First-principles data

MgTiAgTl(110) (space group No. 216) (7.2 Å film) was studied in DFT (r2SCAN) (remark: doubtful), where its density of states at the Fermi energy equals 0.691 states/eV per atom. Within DFT-PBE, GdEuO2(11-20) (space group No. 160) (5.7 Å film) is found to have a magnetic moment of 3.58 μB/atom. tantalum pentoxide(010) (space group No. 65) (13.1 Å film) was studied in DFT-PBE, where its electron affinity (EA) equals 4.67 eV. In experiments on Ta2O5 (phase not stated), the electron affinity is 3.3 eV. Within SevenNet-l3i5+D3(BJ) (machine-learned potential), MgCdSn2O6 (space group No. 146) is found to have a bulk modulus of 139 GPa. Hf2CO (space group No. 166) was studied in MACE-MPA-0 (machine-learned potential), where its volume per atom equals 12.2 A^3/atom. Within PET-MAD-S 1.6 (machine-learned potential), AlIn5N2As3Sb (space group P1) is found to have a Debye temperature ΘD from the average sound velocity of 269.8 K. ZnCdS2 (space group No. 115) was studied in PBEsol+D3(BJ), where its bulk modulus equals 71 GPa. The (010) surface of VCoSi (space group Pnma) (8.8 Å film) was studied in DFT-PBE, where its WF equals 4.70 eV.